rev-vdW-DF2//r2SCAN+rVV10 gives the reaction Mo(NMe2)3* + H2 → MoH(NMe2)2* + HNMe2 on methylated amorphous SiO2 (a model of SiOCH), with 2.8 Si-CH3 and 1.4 OH per nm², carrying the product of O-H* + Mo(NMe2)4 → O-Mo(NMe2)3* + HNMe2 (1.45 nm² cell) (remark: not checked against measurements; a structure isn't fully relaxed; one patch of a glass that a learned potential made; the reference surface isn't in its lowest form; the reference surface relaxed to a lower form; the slab may have a lower form) a reaction energy with the products still adsorbed, referenced to the separated reactants of 0.01 eV, a ΔE, separated reactants → separated products of 0.78 eV and an energy of desorption of the volatile product of 0.77 eV.